Within transition-state theory on r2SCAN+rVV10, tetrakis(dimethylamido)hafnium adsorbed on a full inhibitor layer of 3-hexyne (bound by hexyne + H* → C6H11*; 2.5 per nm²), less one molecule per cell, on amorphous HfO₂ film surface with an areal OH density of 6.7/nm² (A = 1.19 nm² per cell) (remark: not checked against measurements; one patch of a glass that a learned potential made; with estimated vibrations) is found to have an Arrhenius parameter Ea of molecular desorption at 250 °C of 0.91 eV, a log10(ν_des / s⁻¹) for desorption of the intact molecule at 250 °C of 19.1, a log10 of the rate constant for non-dissociative desorption in s⁻¹ at 150 °C of 8.2, a log10 of the rate constant for non-dissociative desorption in s⁻¹ at 250 °C of 10.3 and a log10 of the rate constant for non-dissociative desorption in s⁻¹ at 350 °C of 11.7. decomposition of adsorbed CHCHCC to adsorbed C₂H₂ and adsorbed C2 on the Mo(111) surface was studied in rev-vdW-DF2 (remark: this method missed its lab check), where its activation barrier relative to the adsorbed reactant equals 0.55 eV.